- double perovskite Ca2FeSbO6: LDA (remark: not the ground state) largest spin moment on one atom 4.091 μB
- face-centered cubic Ag, (311) face, film thickness 9.8 Å: LDA (remark: doubtful: it includes the strain energy of another functional's geometry) surface energy 1.3 J/m2 [expt.: Ag (Fm-3m): mean surface energy = 1.14 J/m²]
- Y3InO6 (yttrium indium oxide) in R-3, mercury incorporated on the indium sublattice (site 2 of 2), 1 of 4 replaced: AM05 net spin moment of the cell 1 μB, largest spin moment on one atom 0.168 μB
- Mo2V2S7Se in P3m1, Cr substituting for Mo (site 1 of 2), 1 in 6: rVV10 substitution energy 0.8 eV
- AsSe2 in C2/m, isolated sheet, number of layers: 5: rVV10 electron effective mass 0.19 m_e
- HfNiP in Pnma, Nb substituting for Hf, 1 in 8: HSE06 substitution energy 0.6 eV
- BiGaO3 in R-3, (11-20) surface, 10.3 Å film: PBEsol surface energy 0.6 J/m2
- Hf2NiZnN (hafnium nickel zinc nitride) in P4/nmm, (100) face, film thickness 6.8 Å: HSE06 density of states within about 0.2 eV of the Fermi level 0.462 states/eV per atom